neutral Ni atom interacting with a neutral Ta atom in vacuum, collision treated classically, repulsive wall only, lowest state found, as a function of relative translational energy
functional: scalar-relativistic PBE0
remark: not checked against measurements
momentum transfer cross-section σ<sub>mt</sub> at a collision energy of 100 eV: 3.95 Å²
momentum transfer cross-section σ<sub>mt</sub> at a collision energy of 300 eV: 2.62 Å²
momentum transfer cross-section σ<sub>mt</sub> at a collision energy of 1000 eV: 1.55 Å²
momentum transfer cross-section σ<sub>mt</sub> at a collision energy of 3000 eV: 0.873 Å²

neutral Rh atom interacting with a neutral Pb atom in vacuum, collision treated classically, repulsive wall only, lowest state found, as a function of relative translational energy
functional: scalar-relativistic r²SCAN
remark: not checked against measurements
momentum transfer cross-section σ<sub>mt</sub> at a collision energy of 100 eV: 5.70 Å²
momentum transfer cross-section σ<sub>mt</sub> at a collision energy of 300 eV: 3.74 Å²
momentum transfer cross-section σ<sub>mt</sub> at a collision energy of 1000 eV: 2.15 Å²
momentum transfer cross-section σ<sub>mt</sub> at a collision energy of 3000 eV: 1.21 Å²

neutral Rh atom interacting with a neutral La atom in vacuum, collision treated classically, repulsive wall only, lowest state found, as a function of relative translational energy
functional: scalar-relativistic PBE0
remark: not checked against measurements
momentum transfer cross-section σ<sub>mt</sub> at a collision energy of 100 eV: 4.94 Å²
momentum transfer cross-section σ<sub>mt</sub> at a collision energy of 300 eV: 3.40 Å²
momentum transfer cross-section σ<sub>mt</sub> at a collision energy of 1000 eV: 1.99 Å²
momentum transfer cross-section σ<sub>mt</sub> at a collision energy of 3000 eV: 1.08 Å²

neutral Al atom interacting with a neutral Ag atom in vacuum, collision treated classically, repulsive wall only, lowest state found, as a function of relative translational energy
functional: scalar-relativistic LDA
remark: not checked against measurements
momentum transfer cross-section σ<sub>mt</sub> at a collision energy of 100 eV: 3.62 Å²
momentum transfer cross-section σ<sub>mt</sub> at a collision energy of 300 eV: 2.24 Å²
momentum transfer cross-section σ<sub>mt</sub> at a collision energy of 1000 eV: 1.11 Å²
momentum transfer cross-section σ<sub>mt</sub> at a collision energy of 3000 eV: 0.534 Å²